formula	case	method	remark	result
gaseous TiF3Cl⁺	doublet, cation of: chlorotrifluorotitanium	ωB97X-D3(BJ)	-	Hirshfeld charge on the Ti atom 0.94 e; Hirshfeld charge on each F atom -0.12 e; Hirshfeld charge on the Cl atom 0.43 e; Hirshfeld spin population on the Ti atom 0.02; Hirshfeld spin population on each F atom 0.00; Hirshfeld spin population on the Cl atom 0.96
gaseous TiEtCl2⁺	singlet, cation of: dichloro(ethyl)titanium	ωB97X-D3(BJ)	-	Hirshfeld charge on the Ti atom 0.69 e; Hirshfeld charge on the ethyl ligand 0.33 e; Hirshfeld charge on each Cl atom -0.01 e
gaseous TiCp(NMe2)3⁺	doublet, cation of: (cyclopentadienyl)tris(dimethylamido)titanium	ωB97X-D3(BJ)	-	Hirshfeld charge on the Ti atom 0.43 e; Hirshfeld charge on the cyclopentadienyl ligand 0.17 e; least positive Hirshfeld charge on one dimethylamido ligand 0.01 e; most positive Hirshfeld charge on one dimethylamido ligand 0.35 e; Hirshfeld spin population on the Ti atom -0.05; Hirshfeld spin population on the cyclopentadienyl ligand 0.07
gaseous TiCl2(NH2)2	name: diamidodichlorotitanium	ωB97X-D3(BJ)	-	Hirshfeld charge on the Ti atom 0.51 e; Hirshfeld charge on each Cl atom -0.19 e; Hirshfeld charge on each amido ligand -0.07 e
gaseous Ti(OMe)2⁻	doublet, anion of: dimethoxotitanium	ωB97X-D3(BJ)	-	Hirshfeld charge on the Ti atom -0.19 e; Hirshfeld charge on each methoxo ligand -0.40 e; Hirshfeld spin population on the Ti atom 1.04; Hirshfeld spin population on each methoxo ligand -0.02
gaseous Ti(GeH3)Cl3⁻	doublet, anion of: trichloro(germyl)titanium	ωB97X-D3(BJ)	-	Hirshfeld charge on the Ti atom 0.22 e; Hirshfeld charge on the germyl ligand -0.33 e; least positive Hirshfeld charge on one Cl atom -0.30 e; most positive Hirshfeld charge on one Cl atom -0.27 e; Hirshfeld spin population on the Ti atom 0.92; Hirshfeld spin population on the germyl ligand 0.01
gaseous Ti(OH)3	name: trihydroxotitanium	ωB97X-D3(BJ)	-	Hirshfeld charge on the Ti atom 0.62 e; Hirshfeld charge on each hydroxo ligand -0.21 e; Hirshfeld spin population on the Ti atom 0.98; Hirshfeld spin population on each hydroxo ligand 0.01
gaseous TiCl(OH)3	name: chlorotrihydroxotitanium	ωB97X-D3(BJ)	-	Hirshfeld charge on the Ti atom 0.64 e; Hirshfeld charge on the Cl atom -0.21 e; Hirshfeld charge on each hydroxo ligand -0.14 e
gaseous Ti(NH2)2(NMe2)⁻	singlet, anion of: diamido(dimethylamido)titanium	ωB97X-D3(BJ)	a ground state's spin is unsure; the ion is at best metastable	Hirshfeld charge on the Ti atom 0.10 e; Hirshfeld charge on each amido ligand -0.35 e; Hirshfeld charge on the dimethylamido ligand -0.41 e
gaseous TiCl(NMe2)⁻	doublet, anion of: chloro(dimethylamido)titanium	ωB97X-D3(BJ)	a ground state's spin is unsure	Hirshfeld charge on the Ti atom -0.18 e; Hirshfeld charge on the Cl atom -0.40 e; Hirshfeld charge on the dimethylamido ligand -0.42 e; Hirshfeld spin population on the Ti atom 1.04; Hirshfeld spin population on the Cl atom 0.00; Hirshfeld spin population on the dimethylamido ligand -0.04
gaseous TiF(NMe2)⁻	doublet, anion of: (dimethylamido)fluorotitanium	ωB97X-D3(BJ)	-	Hirshfeld charge on the Ti atom -0.21 e; Hirshfeld charge on the F atom -0.37 e; Hirshfeld charge on the dimethylamido ligand -0.42 e; Hirshfeld spin population on the Ti atom 1.03; Hirshfeld spin population on the F atom 0.00; Hirshfeld spin population on the dimethylamido ligand -0.03
gaseous TiF2(OH)2⁺	doublet, cation of: difluorodihydroxotitanium	ωB97X-D3(BJ)	-	Hirshfeld charge on the Ti atom 0.94 e; Hirshfeld charge on each F atom -0.15 e; least positive Hirshfeld charge on one hydroxo ligand 0.01 e; most positive Hirshfeld charge on one hydroxo ligand 0.35 e; Hirshfeld spin population on the Ti atom 0.00; Hirshfeld spin population on each F atom 0.00